We ran PBEsol on MoNbW (space group P3m1, #156) and found that its DOS within ~0.4 eV of EF is 0.498 states/eV per atom.

When Fe₃Mn (space group P4/mmm, #123) (under +1% of biaxial strain in the (001) plane) is calculated with LDA (remark: doubtful), the DOS within ~0.4 eV of EF is 1.576 states/eV per atom.

We ran GFN1-xTB (tight binding) on a neutral niobium-on-titanium antisite defect in NbS₄Ti (space group P6̄m2, #187) (24-atom cell) (remark: doubtful: it relaxed to a cell whose proportions differ from the given one's by over 8%) and found that its DOS within ~0.4 eV of EF is 0.913 states/eV per atom.

When a neutral vacant cobalt site in hexagonal barium cobaltate (30-atom cell) is calculated with r2SCAN, the DOS within ~0.4 eV of EF is 0.382 states/eV per atom, the spin polarization near EF is -98.70 %, the total spin magnetic moment of the cell is 8.996 μB and the largest local magnetic moment (spin contribution) is 1.385 μB.

We ran PBE on substitutional arsenic on the silicon site (next to 3 C) in CSi₃ (space group R3m, #160) (1 in 21) (remark: doubtful) and found that its DOS within ~0.4 eV of EF is 0.144 states/eV per atom.

We ran r²SCAN+SOC on substitutional gallium on the silicon site (next to 4 Sn) in ordered Sn₀.₂₅Ge₀.₁₂₅Si₀.₆₂₅ (space group R3m, #160) (20% Ga) and found that its DOS within ~0.4 eV of EF is 0.159 states/eV per atom.

When substitutional iodine on the selenium site in PdSeTe (space group P3m1, #156) (1 in 9) is calculated with PBEsol, the DOS within ~0.4 eV of EF is 0.451 states/eV per atom.

When orthorhombic perovskite monostrontium ruthenate is calculated with PBE, the DOS within ~0.4 eV of EF is 0.875 states/eV per atom.

We ran vdW-DF on ReS₂SeTeW (space group Pm, #6) and found that its DOS within ~0.4 eV of EF is 0.411 states/eV per atom.

We ran PBE on Mo₅Ti₂ (space group Fmmm, #69) and found that its DOS within ~0.4 eV of EF is 0.885 states/eV per atom.

We ran r2SCAN on CNNbTa (space group Pmm2, #25) and found that its DOS within ~0.4 eV of EF is 0.497 states/eV per atom.

When a neutral vacant gallium site in AsAu₂GaLi₄ (space group R3m, #160) (32-atom cell) is calculated with PBE, the DOS within ~0.4 eV of EF is 0.225 states/eV per atom.